Simulation summary

Ta3W (#65) by DFT-r2SCAN => density 17.33 g/cm^3, mean distance to the closest neighbouring atom 2.776 Å, a 3.243 Å, lattice constant b 4.671 Å, c-axis length 9.197 Å, avg. NN distance at the Ta site (8 neighbors) 2.838 Å
Ag3Ir (#65) by DFT-r2SCAN => density 13.18 g/cm^3, mean distance to the closest neighbouring atom 2.727 Å, a 5.757 Å, lattice constant b 8.282 Å, c-axis length 2.727 Å, avg. NN distance at the Ag site (12 neighbors) 2.845 Å
hafnium ditelluride (#12) by r2SCAN+D3(BJ) => density 7.784 g/cm^3, mean distance to the closest neighbouring atom 2.881 Å, mean bond length at the Te site for 3-fold coordination 2.882 Å
SO3 (Pnma) by DFT-PBEsol => density 3.065 g/cm^3, mean distance to the closest neighbouring atom 1.544 Å, lattice constant b 6.508 Å; vs expt.: SO3 (phase not stated): density = 2.285 g/cm³ (195 K)
Ga5InP7Sc (#160) by DFT-r2SCAN => density 3.944 g/cm^3, mean distance to the closest neighbouring atom 2.395 Å, a 3.932 Å, c-axis length 68.40 Å, avg. NN distance at the P site (4 neighbors) 2.422 Å
MoN4Ru2Ti (#156) by DFT-PBEsol => density 8.515 g/cm^3, mean distance to the closest neighbouring atom 2.041 Å, a 2.853 Å, c-axis length 11.12 Å, avg. NN distance at the Ru site (6 neighbors) 2.185 Å
Mg2CdZnSe4 (R3m) by DFT-r2SCAN => density 5.439 g/cm^3, mean distance to the closest neighbouring atom 2.725 Å, a 3.880 Å, c-axis length 38.11 Å, avg. NN distance at the Se site (6 neighbors) 2.746 Å
BGa3NP3 (#8) by DFT-r2SCAN => density 4.292 g/cm^3, mean distance to the closest neighbouring atom 1.993 Å, a 11.68 Å, lattice constant b 3.548 Å, c-axis length 6.185 Å, angle between the a and c axes of the conventional cell 99.24 degrees
MgZn4Se5 (R3m) by DFT-r2SCAN => density 4.828 g/cm^3, mean distance to the closest neighbouring atom 2.461 Å, a 4.042 Å, c-axis length 49.65 Å, avg. NN distance at the Se site (4 neighbors) 2.478 Å
BeCu2 (#139) by DFT-r2SCAN => density 7.410 g/cm^3, mean distance to the closest neighbouring atom 2.298 Å, a 2.679 Å, c-axis length 8.502 Å, avg. NN distance at the Cu site (4 neighbors) 2.298 Å
AsBi2Ga3 (#119) by DFT-r2SCAN => density 6.764 g/cm^3, mean distance to the closest neighbouring atom 2.626 Å, a 4.326 Å, c-axis length 18.42 Å, avg. NN distance at the Bi site (4 neighbors) 2.710 Å
Ag4GaSi3Y2 (#38) by DFT-r2SCAN => density 6.804 g/cm^3, mean distance to the closest neighbouring atom 2.584 Å, a 5.859 Å, lattice constant b 5.866 Å, c-axis length 10.84 Å, mean bond length at the Si site for 5-fold coordination 2.529 Å